{"formula": "methylated amorphous SiO2 as a model for SiOCH, with 2.8 Si–CH3 nm⁻² and 1.4 OH nm⁻²", "case": "reaction O-H* + SnCl4 → O-SnCl3* + HCl, slab cell with a surface area of 1.45 nm²", "xc": "optB88-vdW//r2SCAN+rVV10", "remark": "r2SCAN+rVV10 missed its lab check on barriers; one patch of a glass that a learned potential made; the slab may have a lower form", "ΔE‡ (from the adsorbed state) [eV]": 0.77, "apparent barrier (transition state vs. separated reactants) [eV]": 0.11}
{"formula": "silicon (100) surface in the 2×1 reconstruction with one hydrogen atom at each end of every dimer", "case": "etch step (*O)(*Si)(*SiH)SiF + HF(g) + H2O(g) → (*Si)(*SiH)SiF2···*OH + H2O(g) (HF adding across the Si-O back bond, with H2O as the proton's relay; O inserted in one of its back bonds), 1.18 nm² slab model", "xc": "rev-vdW-DF2//r2SCAN+rVV10", "remark": "r2SCAN+rVV10 missed its lab check on barriers", "intrinsic activation barrier (referenced to the adsorbed reactants) [eV]": 0.62, "E(TS) − E(separated reactants) [eV]": -0.24, "activation energy of the reverse reaction starting from the adsorbed products [eV]": 0.15}
{"formula": "Si0.5Ge0.5(100)(2×1) with two H per dimer (one on each atom)", "case": "etch step H2O2(g) → H2O (near the surface, with no covalent bond to it) + O (on the site's neighbour Si and a further Ge), with the surface's Si-Ge parted (the first reaction of H2O2 near the Si-Si back bond of (*Ge)(*GeH)(*Si)SiH), at a site with one Si that starts bonded to Si at 2.36, Si at 2.36, Si at 2.39 and Ge at 2.41 Å, 1.22 nm² cell", "xc": "RPBE//r2SCAN+rVV10", "remark": "r2SCAN+rVV10 missed its lab check on barriers; another bond may react more easily; one random arrangement of the alloy", "intrinsic activation barrier (referenced to the adsorbed reactants) [eV]": 0.81, "E(TS) − E(separated reactants) [eV]": 0.96, "reverse activation energy [eV]": 4.24, "overall activation barrier ΔE‡ (largest uphill difference between any state and a subsequent one) [eV]": 0.96}